{"compound": "kesterite-type Cu2ZnGeTe4", "system": "-1.5% (001) biaxial strain", "method": "MACE-MPA-0 (machine-learned potential)", "cell volume per atom [Å³ per atom]": 28.0}
{"compound": "Ta3NbAs4S4", "space_group": "Pm", "method": "GGA-PBEsol", "DOS within ~0.4 eV of EF [states/eV per atom]": 0.587, "isotropic shear modulus μ (Hill approximation) [GPa]": 50.81, "VRH Young's modulus [GPa]": 136.0, "νH": 0.338, "longitudinal wave velocity of the polycrystalline aggregate [km s⁻¹]": 4.960, "speed of sound (shear waves, polycrystal) [km s⁻¹]": 2.454}
{"compound": "tetragonal Cs2ZnF5", "space_group": "P4/mmm, no. 123", "system": "-2% (001) biaxial strain", "method": "r²SCAN", "cell volume per atom [Å³ per atom]": 20.8}
{"compound": "trigonal Mg3STe2", "space_group": "P-3m1, no. 164", "system": "under biaxial strain of +2% in the (10-10) plane, other dimensions fixed", "method": "PET-OMAD-S+D3(BJ) (machine-learned potential)", "strain energy per atom [meV/atom]": 7.414, "average in-plane normal stress (+ tensile, − compressive) [GPa]": 2.612}
{"compound": "hexagonal HfTe", "space_group": "P-6m2, no. 187", "method": "rev-vdW-DF2", "cell volume per atom [Å³ per atom]": 23.6}
{"compound": "triclinic Pd3Au3Cu3In2Sn", "space_group": "P-1, no. 2", "method": "SG4", "formation energy per atom [eV per atom]": -0.28}
{"compound": "orthorhombic Ta3MoGeP3", "space_group": "Amm2, no. 38", "method": "PET-OMAD-S (machine-learned potential)", "remark": "without LO-TO splitting", "top zone-centre optical mode [cm^-1]": 389}
{"compound": "tetragonal Rh2Au3", "space_group": "I4/mmm, no. 139", "method": "r²SCAN", "formation energy per atom [eV per atom]": 0.17}
{"compound": "InGa5As6", "space_group": "R3", "method": "r²SCAN", "electron effective mass m* [m_e]": 0.05}
{"compound": "monoclinic Ru2RhCo", "space_group": "P2/m, no. 10", "system": "using the Ru2RhPt cell parameters", "method": "r²SCAN", "avg. NN distance rNN [Å]": 2.699, "⟨d⟩ from the Co site to its 12 NNs [Å]": 2.704}
{"compound": "monoclinic Sn7S2Se2Te3", "space_group": "C2/m, no. 12", "method": "PET-OMAD-S (machine-learned potential)", "remark": "without LO-TO splitting", "top zone-centre optical mode [cm^-1]": 178}
{"compound": "Ti2TaAlC2", "space_group": "P3m1", "method": "r²SCAN", "resistivity ρ at 300 K [μΩ·cm]": 37.0}
{"compound": "monoclinic ordered ZrS0.5SeTe0.5", "space_group": "Pm, no. 6", "method": "HSE06+D3(BJ)", "B0 [GPa]": 39}
{"compound": "rhombohedral Ca2BiSbO6", "space_group": "R3, no. 146", "method": "r2SCAN+D4", "mean electronic dielectric constant ε∞": 4.461, "long-wavelength refractive index n∞ averaged over polarisation directions": 2.112, "Δn (ne − no)": -0.011}
{"compound": "Cd3Zn2Al", "space_group": "Cmmm", "method": "PBEsol+D3(BJ)", "DOS within ~0.2 eV of EF [states/eV per atom]": 0.297}
{"compound": "monoclinic TiSnS2Te2", "space_group": "C2, no. 5", "method": "GGA-PBEsol", "elastic-constant Debye temperature TD [K]": 102.5}
{"compound": "tetragonal ordered Zr0.5Hf0.5Ir3", "space_group": "P4/mmm, no. 123", "method": "LDA", "calculated energy gap [eV]": 0.00}
{"compound": "orthorhombic magnesium titanium trioxide", "space_group": "Cmc21, no. 36", "experiment": "MgTiO3 (geikielite, R-3): band gap = 3.7 eV", "method": "GGA-PBEsol", "calculated energy gap [eV]": 2.53}
{"compound": "trigonal In2AlN3", "space_group": "P3m1, no. 156", "method": "GGA-PBEsol", "softest optical mode frequency at q = 0 (negative if unstable) [cm^-1]": 69.84, "isotropic average of the lattice thermal conductivity tensor at 300 K [W m⁻¹ K⁻¹]": 58.95, "lattice thermal conductivity perpendicular to the c axis at 300 K [W m⁻¹ K⁻¹]": 65.63, "c-axis κ_lat at 300 K [W m⁻¹ K⁻¹]": 45.58, "average lattice thermal conductivity of the isotopically pure crystal at 300 K [W m⁻¹ K⁻¹]": 59.37}
{"compound": "orthorhombic Sc4As3Te", "space_group": "Cmmm, no. 65", "method": "vdW-DF-C09", "calculated energy gap [eV]": 0.00}
{"compound": "tetragonal ordered Mg0.8Zn0.2S", "space_group": "I-4m2, no. 119", "method": "PET-OMat-S (machine-learned potential)", "elastic modulus C44 [GPa]": 29.58, "νH": 0.334, "longitudinal wave velocity of the polycrystalline aggregate [km s⁻¹]": 5.997, "speed of sound (shear waves, polycrystal) [km s⁻¹]": 2.998, "elastic-constant Debye temperature TD [K]": 354.6}
{"compound": "tetragonal ZnInGaSe4", "space_group": "I-4, no. 82", "method": "PET-OMAD-S (machine-learned potential)", "remark": "without LO-TO splitting", "top zone-centre optical mode [cm^-1]": 254}
{"compound": "orthorhombic NbInPb", "space_group": "Cmcm, no. 63", "method": "r2SCAN+SOC", "DOS within ~0.2 eV of EF [states/eV per atom]": 0.333}
{"compound": "trigonal Pt3SSe2Te3", "space_group": "P3m1, no. 156", "method": "LDA (VWN)", "remark": "doubtful", "DOS within ~0.2 eV of EF [states/eV per atom]": 0.366}